{"compound": "a free-standing (110) film of 10 cation layers cut from polar orthorhombic (Pca21) ZrO2", "system": "polar axis c, bare", "method": "r²SCAN+rVV10", "remark": "not checked against measurements; the k-mesh can miss a band edge", "E_vac − E_CBM(bulk) averaged over both faces [eV]": 1.73}
{"compound": "isolated slab with 8 metal-atom layers built from bulk ferroelectric Pca21 HfO2 in the (101) orientation", "system": "polar axis ∥ c, double-sided NH3 adsorption at 1 per 36 Å² per face", "method": "r²SCAN+rVV10", "remark": "not checked against measurements; it may have no barrier to the lower form; sensitive to the arrangement of H; only metastable; the k-mesh can miss a band edge", "electron affinity from the bulk CBM at the positive polar surface [eV]": 0.53, "E_vac − E_CBM(bulk) at the negative polar face [eV]": 2.77}